formula & space group & method & result \\
\hline
C7H9CuMo3N5O10 & P21/m & r²SCAN+rVV10 shifted to the HSE06 gap & b-axis refractive index at 589 nm 1.95; n (λ = 589 nm, E at 41° to a) 2.04; refractive index n for 589 nm light polarised at 42° to the c axis 2.07 \\
Ge$_2$In$_3$Mg$_3$Pt & P$\bar{6}$2m & r²SCAN & real part of the dielectric constant at a wavelength of 633 nm 0.47; dielectric loss factor ε″ at 633 nm wavelength 36 \\
Chevrel phase ErMo$_6$S$_8$ & - & r²SCAN & bulk modulus K 98 GPa \\
Cl$_4$SnSr & I$\bar{4}$m2 & HSE & calculated band gap 2.72 eV \\
RbAgTe & Pmma & r²SCAN+rVV10 & Te 5p orbital occupancy per atom 5.0; occupied Te 5p band center relative to the valence band maximum -1.60 eV \\
Ir$_5$TiV$_4$ & Pmma & r²SCAN & mean Bader effective charge Q$_B$ of Ti 1.44 e; mean Bader effective charge Q$_B$ of V 1.21 e; mean Bader effective charge Q$_B$ of Ir -1.25 e \\
Ba$_4$Mo$_3$O$_{12}$Y & Immm & r²SCAN+U & energy offset ΔE to the next same-spin valence band 0.03 eV \\
Nb2SbO6 & C2/c & r²SCAN & Nb 4d orbital occupancy per atom 2.6; normalized first moment of the occupied Nb 4d projected density of states about E$_F$ -6.14 eV; Sb 5s orbital occupancy per atom 1.6; normalized first moment of the occupied Sb 5s projected density of states about E$_F$ -8.73 eV; Sb 5p orbital occupancy per atom 1.5; normalized first moment of the occupied Sb 5p projected density of states about E$_F$ -6.32 eV \\